DFT results

formula, space group, functional, IP [eV]
CuPt-type In0.5Ga0.5P (11-20) surface, -, r2SCAN, 5.42
C1 N4 Si2 (100) surface, "Pba2, no. 32", r2SCAN+rVV10, 6.86